Q: What does r2SCAN+rVV10 give for the reaction AlEt3 → AlEt2* + Et* (dissociative adsorption) on clean Si(100) with a buckled-dimer p(2×2) reconstruction (1.18 nm² cell)?
A: The length of the newly formed Al–Si bond in the product is 2.45 Å and the length of the newly formed C–Si bond in the product is 1.91 Å.